Computed values

compound	symmetry	case	theory	remark	result
YCuSb2	P4/nmm	-	DFT (PBEsol)	-	mean atomic volume 21.8 Å3/atom
Ba5Sr5Mg2	C2/m, monoclinic	neutral missing Sr atom (12-fold site), 36-atom cell	DFT (r2SCAN)	-	electronic density of states near the Fermi level (within about 0.4 eV) 1.342 states/eV per atom
Ba2PtAuAl4(010)	Amm2, orthorhombic	8.5 Å film	hybrid DFT (HSE06)	-	electron work function 3.77 eV
CoNi5S8	F-43m, cubic	Se on the S site (next to 4 Ni), 12.5% Se	DFT (r2SCAN)	-	lattice parameter a 9.425 angstrom; average bond length at the dopant site (4 nearest neighbors) 2.337 angstrom; per-atom volume change ΔV/V0 2.149 %
Sc2Mo2B3	P-1, triclinic	-	OFR2	-	electronic density of states near the Fermi level (within about 0.4 eV) 0.484 states/eV per atom
Au2Cu(001)	I4/mmm, tetragonal	11.0 Å film	AM05	-	electron work function 4.92 eV
LiH2OCl	Pmma, orthorhombic	S on the Cl site, 1 in 8	hybrid DFT (HSE06)	-	theoretical widest band gap in the vicinity of the Fermi level 3.539 eV; theoretical gap between the highest occupied and lowest unoccupied levels 2.140 eV; total spin moment per cell 1 Bohr magnetons; max. atomic spin moment ms 0.549 Bohr magnetons
RuNi(11-20)	P3m1, trigonal	7.9 Å film	hybrid DFT (HSE06)	-	electronic density of states near the Fermi level (within about 0.2 eV) 0.780 states/eV per atom
SrCa3Zn2(110)	P4mm, tetragonal	7.9 Å film	HISS	-	theoretical band gap 0.00 eV
Mg3ZrCu8	P3m1, trigonal	Fe on the Cu site (site 1 of 4), 1 in 24	hybrid DFT (HSE06)	-	electronic density of states near the Fermi level (within about 0.4 eV) 0.358 states/eV per atom; degree of spin polarisation around EF -0.47 %; total spin moment per cell 2.789 Bohr magnetons; max. atomic spin moment ms 3.068 Bohr magnetons
Zr3TiTe8	R-3m, rhombohedral	-	SevenNet-0 (machine-learned potential)	doubtful: it includes the strain energy of another functional's geometry	ΔHf -0.86 eV per atom
Ta2MoZnGa	Pmc21, orthorhombic	-	DFT (r2SCAN)	-	theoretical band gap 0.00 eV
Ni10AlIn5	Immm, orthorhombic	-	DFT (r2SCAN)	-	mean In–neighbor distance (12 nearest neighbors) 2.717 angstrom
Ca9Bi3N2	P-3m1	neutral N vacancy, 28-atom cell, from the pure elements	BLYP	doubtful: it includes the strain energy of another functional's geometry	formation energy E_f 3.97 eV
U2N2Te	I4/mmm, tetragonal	-	hybrid DFT (HSE06)	-	electronic density of states near the Fermi level (within about 0.4 eV) 0.097 states/eV per atom; degree of spin polarisation around EF 98.21 %; max. atomic spin moment ms 1.537 Bohr magnetons
PbFCl-type CeOCl(100)	P4/nmm, tetragonal	4.0 Å film	MS0	-	surface formation energy 0.40 J/m²